Calculated properties

DFT-HSE06 run on monoclinic Gd3KNa2S6 (space group C2/m) finished: vt (polycrystal) = 2.598 km/s, Debye characteristic temperature from elastic data = 294.8 K
DFT-r2SCAN run on Sc2S3 (space group P21/m) finished: atomic volume = 22 Å³ per atom
DFT-PBEsol run on cubic PdSiTe (space group F-43m) finished: Debye characteristic temperature from elastic data = 179.3 K
PBEsol+SOC run on Mn4PtNi (space group Cmmm) (remark: doubtful) finished: calculated VBM–CBM gap = 0.0 eV
HSE06+D3(BJ) run on monoclinic Hg2Te2Se3S (space group Cm), -1.5% biaxial strain in the (001) plane finished: calculated minimum direct energy gap = 1.067 eV, strain energy = 4.629 meV per atom, mean biaxial stress (tension positive) = -2.033 GPa
DFT-r2SCAN run on tetragonal In2PTe (space group P4/mmm) finished: density of states within about 0.4 eV of the Fermi energy = 0.253 states/eV per atom
PET-MAD-S 1.6 (machine-learned potential) run on hexagonal AgF2H (space group P63/mmc) finished: bulk modulus B = 46 GPa
DFT (LDA) run on Mg4Bi2AsPO12 (space group Amm2) finished: effective mass of electrons = 0.79 mₑ
DFT-PBEsol run on tetragonal MoPt4 (space group I4/m), -1% biaxial strain in the (001) plane (remark: without LO-TO splitting) finished: top zone-centre optical mode = 184 1/cm
MS-PBEl run on trigonal CsNaAg2Se2 (space group P-3m1) (remark: doubtful: the gap is so narrow that the bands may be inverted) finished: hole conductivity effective mass (directional harmonic mean) = 0.106 mₑ
DFT-HSE06 run on trigonal SrMg2H6 (space group P-31m), -2.25% biaxial strain in the (11-20) plane, other dimensions held finished: lowest Γ-point phonon frequency excluding acoustic modes (imaginary reported as negative) = 79.43 1/cm
DFT-PBEsol run on orthorhombic AuPd2Al4 (space group Cmmm) finished: bulk modulus B = 141 GPa
HSE12s run on tetragonal Ti3RhNi2 (space group P4/mmm) (remark: doubtful: the k-mesh, or the interpolation on it, may be too coarse; without LO-TO splitting) finished: top zone-centre optical mode = 307 1/cm
r2SCAN+rVV10 run on monoclinic Cd3Zn3Te5Se (space group Cm), on the lattice of Pb3Zn3Te5Se finished: calculated minimum direct energy gap = 0.946 eV
PET-OMat-S (machine-learned potential) run on cubic Lu2AgSn (space group Fm-3m) finished: atomic volume = 24 Å³ per atom
DFT-HSE06 run on monoclinic FrRbCuAgTe2 (space group C2/m) finished: calculated VBM–CBM gap = 1.2 eV